DFT results

Q: What does TASK give for ordered Ge3Sn0.5Si1.5C3 (Pm, no. 6) (remark: doubtful)?
A: The direction-averaged hole mass mh (harmonic mean) is 0.351 m₀.

Task: estimate the v2-sregTM result for A15 Mo3Sn (Pm-3n, no. 223).
Answer: density of states within about 0.2 eV of the Fermi energy 0.576 states/eV per atom

Q: What does HSE06 give for Sr2Co2In (Immm, no. 71) (↑↓↑↓ spin stacking of (001) planes) (remark: doubtful: the cell isn't fully relaxed)?
A: The net spin moment is 0.00 μB/atom.

Task: estimate the HSE06 result for La3Au2 (I4/mmm).
Answer: formation energy -0.63 eV atom⁻¹

Q: What does LDA give for Hf6MnAsP (P-6) (spins ferromagnetic) (remark: doubtful)?
A: The largest local spin magnetic moment μ_spin is 0.421 μ_B.

Task: estimate the MACE-MPA-0 (machine-learned potential) result for RuNi6Cu (P4/mmm, no. 123).
Answer: formation energy 0.06 eV atom⁻¹

Q: What does EAM (force field) give for FePd4Ni4 (I4/mmm)?
A: The bulk modulus B is 157 GPa.

Q: What does PBEsol+DMFT give for AuNiS2 (P2/c, no. 13)?
A: The largest local d moment surviving at long times in the paramagnet is 0.170 μ_B, the largest instantaneous d-shell magnetic moment is 1.062 μ_B and the quasiparticle mass enhancement is 1.235.

Q: What does PBEsol+SOC give for V2Sn2S7Se (P3m1) (on the lattice of Nb2Sn2S7Se)?
A: The largest local spin magnetic moment μ_spin is 1.155 μ_B and the magnitude of the largest atomic orbital magnetic moment is 0.015 μ_B.

Q: What does PBEsol give for Mn2MoN (R3m, no. 160) (under biaxial strain of +2% in the (11-20) plane)?
A: The density of states within about 0.2 eV of the Fermi energy is 1.041 states/eV per atom, the average electron speed at the Fermi level is 2.570 10⁵ m/s, the spin polarization ratio near the Fermi energy is -13.63 %, the largest local spin magnetic moment μ_spin is 1.212 μ_B, the strain energy per atom is 10.96 meV atom⁻¹ and the mean in-plane stress σ∥ (positive = tensile) is 8.097 GPa.

Q: What does r2SCAN give for KGaBiH (P3m1, no. 156) (remark: doubtful: the gap is so narrow that the bands may be inverted)?
A: The direction-averaged hole mass mh (harmonic mean) is 0.038 m₀.

Task: estimate the r2SCAN result for PbMn2S6 (P-31m, no. 162) (remark: not the ground state).
Answer: formation energy -0.50 eV atom⁻¹